Calculations on gaseous HfCl3(NSi2H6) (name: trichloro(disilylamido)hafnium) with binary-encounter-Bethe (BEB) theory on Hartree-Fock orbitals with an ωB97M-V threshold (remark: not checked against measurements; Hartree-Fock's electronic state may differ from DFT's) yield a total electron ionization (EI) cross-section maximum of 21.6 Å² and a position of the maximum in the electron ionisation cross-section of 70 eV.
With r²SCAN+rVV10, we obtain for the reaction C6H17N2Si* + H2O → SiMe2(NMe2)2 + OH* at a full inhibitor layer of bis(dimethylamino)dimethylsilane (bound by SiMe2(NMe2)2 → SiC6H17N2* + ½ H2; 1.9 per nm²) on clean (0001) facet of Ru (A = 1.57 nm² per cell) (remark: the reference surface relaxed to a lower form) a Bader charge on the reacting C atom in the transition state of -1.24 e, a Bader charge on the reacting O atom in the transition state of -1.15 e and a Bader charge on the reacting H atom in the transition state of 0.47 e.
With HSE06 on r²SCAN geometries, we obtain for an O atom (bonded to 2 Ga and 1 Zn; 3.84 Å from the defect) at an O vacancy (charge 0; the missing O was bonded to 3 Ga; nearest metals Ga at 1.4 Å, Ga at 1.6 Å, Ga at 2.3 Å, Ga at 3.4 Å and Zn at 3.4 Å) in amorphous Ga-Zn oxide (Ga:Zn = 2:1) (remark: such values missed their lab check; a learned potential made the glass; the sign means little, as η is near 1) a C_Q (e²qQ/h) of ¹⁷O of -4.59 MHz.
With r²SCAN, we obtain for an H atom (of a hydroxyl; nearest O at 1.044 and 1.43 Å; its O has Ga at 1.84 Å (which has 4 O), Ga at 1.94 Å (3 O)) at interstitial H (charge -1; as a hydroxyl; nearest metals Ga at 2.5 Å, Ga at 2.6 Å, Ga at 2.6 Å, Ga at 2.7 Å and Ga at 3.0 Å) in Ga2O3 (amorphous) (remark: such values missed their lab check, which had only other elements; a learned potential made the glass; metals trap two of the electrons, and in HSE06 such forms are almost never as stable as charge +1) a C_Q(²H) of 0.117 MHz and an asymmetry η_Q of the quadrupole coupling tensor of 0.11.
With HSE06 ΔSCF, we obtain for the mean line of the regular Si atoms inside the amorphous SiO2 on the channel's lower face in a stack of HfO2/SiO2 on Si(001) (model 2) (remark: one small model of the interface; includes this model's interface dipole) a Si 2p core-electron binding energy (CEBE) from the Si VBM, with one-line calibration to experiment of 102.63 eV.
Calculations on HNMe2 adsorbed on amorphous Si3N4 with 4.3 NH2 and 4.3 NH per nm² (intact molecule, surface coverage 0.86 nm^-2) with r²SCAN+rVV10 (remark: one small patch, and a learned potential made the glass; the surface is metastable, as it has a lower form) yield a deformation energy of the surface of 0.61 eV, a molecular deformation energy on adsorption of 0.04 eV, an E_int between the deformed adsorbate and surface of -1.46 eV and a change in nonlocal dispersion energy on adsorption of -0.32 eV.
Calculations on K2SnBi [Pbcm] (r2SCAN structure, axes c < a < b) with PBEsol (remark: without dispersion, so weakly bound layers or chains may lie too far apart) yield a ballistic conductance per unit area across the (111) plane of 0.139 ×10¹⁵ S/m².
With r²SCAN on r²SCAN+rVV10 geometries, we obtain for the reaction Si-OH + NH3 → Si-NH2 + H2O of one molecule with one Si-OH bond in amorphous Si36O75H6 cell representing SiO2 with one OH per six silicon atoms (at a 1.61 Å scissile bond chosen as representative, where the attacked silicon has 4 O ligands and the leaving oxygen binds 1 H and 1 Si at 123° to the bond) (remark: not checked against measurements; the glass is a bond-switching model) a pre-reaction complex (PRC) formation energy from the free gas molecule and the empty glass host of -0.35 eV.
Calculations on an initially bare wurtzite ZnO(10-10) slab with 1.5 adsorbed HBr per nm² (surface area of 1.34 nm² per cell) with rev-vdW-DF2//r²SCAN+rVV10 yield a shift of the vacuum level from the unmodified surface, relative to the potential deep in the slab of 0.13 eV.
With HSE06 on r²SCAN geometries, we obtain for an In atom (with a share of the trapped electrons; neighbours O at 2.04, 2.18 and 2.31 Å; nearest metal In at 2.71 Å; 3.06 Å from the defect) at interstitial H (charge -1; as a hydroxyl; nearest metals Zn at 2.2 Å, In at 2.6 Å, Zn at 2.9 Å, In at 3.1 Å and In at 3.1 Å) in amorphous InZnO_x (In/Zn = 2/1) (remark: such values missed their lab check, which had only other elements; a learned potential made the glass; the structure isn't a minimum in HSE06; it may ionize in a larger cell; metals trap two of the electrons, and in HSE06 such forms are almost never as stable as charge +1; includes a lasting rearrangement of the glass) a ¹¹⁵In NQCC (C_Q) of -460 MHz and an asymmetry η_Q of the quadrupole coupling tensor of 0.64.
Calculations on the (221)[1-10] STGB in rutile TiO2 with r²SCAN (remark: may depend on the cell's size) yield a shortest distance between two oxygen atoms of 2.46 Å, a smallest O-Ti interatomic separation of 1.76 Å and a shortest distance between two titanium atoms of 2.76 Å.
Calculations on the reaction CH3S* + H2 → MeSH + H* at a full inhibitor layer of methanethiol (bound by MeSH + OH* → CH3S* + H2O; 4.5 per nm²) on a-Al2O3 slab with 7.2 surface OH per nm² (lateral cell area 1.11 nm², under 10 Pa of gas) with transition-state theory on r²SCAN+rVV10 (remark: this method missed its lab check on layers' densities and losses; one patch of a glass that a learned potential made; the slab has a lower form) yield a log10 of the site-normalized net reaction rate in s⁻¹ at 150 °C, with competing channels neglected of -15.1, a log10 of the site-normalized net reaction rate in s⁻¹ at 250 °C, with competing channels neglected of -11.8, a log10 of the site-normalized net reaction rate in s⁻¹ at 350 °C, with competing channels neglected of -9.5 and a log10 of the site-normalized net reaction rate in s⁻¹ at 450 °C, with competing channels neglected of -7.8.
With HSE06 on r²SCAN+rVV10 geometries, we obtain for the tetragonal P42/nmc phase of ZrO2 with 3.12% of the O sublattice left vacant without charge compensation (Zr32O62 supercell in its lowest-energy orientation, clamped to the 0% biaxially strained (001) plane of the polar phase) (remark: not checked against measurements) a calculated energy band gap (counting any defect levels) of 1.95 eV.
With r²SCAN+rVV10, we obtain for a metal–ferroelectric–metal stack (P4mm BaTiO3 (001) film, RuO2 (110) electrodes with O termination, short-circuited) (11 cation planes thick, ending in TiO2, rutile RuO2 strained to fit the film, abrupt single-domain model, planes counted from the interface that the polarization points away from) (remark: not checked against measurements) a DOS at the Fermi level in cation layer 1 of 0.077 per eV per cation, a DOS at the Fermi level in cation layer 2 of 0.0016 per eV per cation, a DOS at the Fermi level in cation layer 3 of 0.0016 per eV per cation, a DOS at the Fermi level in cation layer 4 of 3.6e-05 per eV per cation, a DOS at the Fermi level in cation layer 5 of 0.00011 per eV per cation and a DOS at the Fermi level in cation layer 6 of 1.6e-06 per eV per cation.
With a collision-limit estimate on CCSD(T)//PBE0-D3(BJ), we obtain for the gas-phase reaction LaEtCl2 → LaCl2 + Et (remark: not checked against measurements) an upper-bound log10 k(p→∞) at 200 °C, with k in s⁻¹ of -10.5, an upper-bound log10 k(p→∞) at 300 °C, with k in s⁻¹ of -5.3 and an upper-bound log10 k(p→∞) at 400 °C, with k in s⁻¹ of -1.7.
Calculations on S on C's site in 4H-SiC [P63mc] (4H polytype, charge 0, on the C site with 4 Si at 1.88 to 1.90 Å, atom: Si with 3 C at 1.85 Å, 1 S at 2.49 Å and 3 Si at 2.51 to 2.53 Å, 2.5 Å from the defect) with PBEsol ΔSCF on r²SCAN geometries (remark: such values missed their lab check; the frozen core may make Si's shifts 10 to 20% too large) yield a Si 2p binding energy shift with respect to the corresponding site in the pristine bulk of -0.91 eV and a Si 2p XPS chemical shift vs. the mean of all silicon sites in the defect-free crystal of -0.93 eV.
Calculations on the reaction Cu(dmap)2* → Cu(dmap)* + dmap* on Al-terminated θ-CuAl2(001) precovered with 1.1 dmap per nm² (1.83 nm² cell, dmap: 1-dimethylamino-2-propoxide) with optB88-vdW//rev-vdW-DF2 (remark: the same calculation in rev-vdW-DF2 missed its lab check on clean surfaces' barriers; the surface itself rearranges) yield a forward activation barrier from the adsorbed reactant of 0.20 eV and an E_TS − E(gas-phase reactant) of -4.47 eV.
With HISS, we obtain for the As-H pair (As_Si–H_i) in alpha-quartz silica [P3221] (spin state with total moment 1 μB for defect charge -1 and 0 μB for defect charge -2, metastable form of the defect at charge -2) (remark: it has rearranged away from the named sites; one charge is never the lowest (negative U); the pair isn't bound at some charges; such values missed their lab check) an emission bandwidth at 0 K for hole capture by a center of charge -2 of 0.55 eV.
Calculations on an unsupported 6-cation-layer HfO2 (001) slab cleaved from the tetragonal P42/nmc phase (indices for (a, b, c) = (3.6, 3.6, 5.2) Å, substitutional NH on O sites, 2 per 25 Å² on each side) with PBEsol on r²SCAN+rVV10 geometries (remark: not checked against measurements) yield a bulk energy of the parent phase with respect to monoclinic P21/c bulk of 134.8 meV per cation.
Calculations on magnesium- and hafnium-codoped wurtzite Al0.75Sc0.25N, with 8.33% and 8.33% of cation sites occupied, respectively (zero pressure, one Al28Sc12Hf4Mg4N48 SQS) with r²SCAN+rVV10 (remark: not checked against measurements) yield a cell length a of 3.297 Å and a lattice constant c of 4.991 Å.
Calculations on the Σ41 (443)[1-10] symmetric tilt grain boundary in fcc Al with RPBE (remark: not checked against measurements) yield a work of separation (W_sep) of 1.22 J/m^2.
With r²SCAN+rVV10, we obtain for t-ZrO2:Y (P42/nmc) with 6.25% Y on the cation sublattice and 1.56% charge-compensating V_O on the O sublattice (Zr30Y2O63 SQS supercell, one configuration, matched to the polar phase's (001) plane at +2% biaxial strain, own lowest-energy orientation) (remark: the tetragonal cell is distorted, and is tetragonal only on average) a volume per cation site of 35.46 Å³ and a (σ_xx + σ_yy)/2 with z along the plane normal, tensile positive of 4.4 GPa.
Calculations on HF adsorbed on bare InAs(110) (coverage 0.64 per nm², intact) with ωB97M-V//r²SCAN+rVV10 (remark: the same calculation in r2SCAN+rVV10 missed its lab check) yield an adsorbate binding energy E_b (more negative = stronger binding) of -0.51 eV.
With RPBE on rescaled r²SCAN geometries, we obtain for S at an interstitial site (S_i) in copper (Cu) [Fm-3m] (preferred site, S with 6 Cu nearest neighbors, H2S as S source and H2 as by-product) (remark: not checked against measurements) a solution energy without ZPE correction of 2.79 eV and a solution energy E_sol with r²SCAN ZPE of 2.72 eV.